First-principles data

Task: estimate the r²SCAN result for the (211) surface of SrPtH3 (Pm-3m).
Answer: surface energy 0.57 J/m²

Task: estimate the r²SCAN result for the (103) SrCu2O2 surface (I4_1/amd, #141).
Answer: surface energy 0.91 J/m²

Q: What does r2SCAN+rVV10 give for the (0001) Bi2Po2Te surface (R-3m, #166)?
A: The surface energy is 0.19 J/m².

Task: estimate the r2SCAN+rVV10 result for the (012) NaZnBi surface (Pnma, #62).
Answer: surface energy 0.49 J/m²

Task: estimate the r²SCAN result for the (101) Pt12(BF4)(PO4)(SO4)10 surface (P2, #3) (remark: may be polar).
Answer: surface energy 0.89 J/m²

Q: What does r²SCAN give for the (0001) Mn3Al surface (P6_3/mmc, #194)?
A: The surface energy is 1.58 J/m².

Task: estimate the r2SCAN+U result for the (110) MnFeF5 surface (C2/c, #15).
Answer: surface energy 0.53 J/m²

Task: estimate the r2SCAN+rVV10 result for the (11-20) MgZnScAlS5 surface (P3m1, #156).
Answer: surface energy 0.78 J/m²